First-principles data

compound & space group & case & method & result & measured \\
\hline
In & Im-3m & - & PW91 & B$_0$ 32 GPa & In (I4/mmm): bulk modulus 41.9 GPa \\
CoAg2Cu & P2/m & -0.8% biaxial strain in the (010) plane & DFT (PBEsol) & cell length a 4.643 Å; b 2.681 Å; c 4.730 Å; mass density 10.16 g/cm3; average nearest-neighbour interatomic distance 2.681 Å; minimum first-shell coordination distance d$_{min}$ of Co 2.681 Å & - \\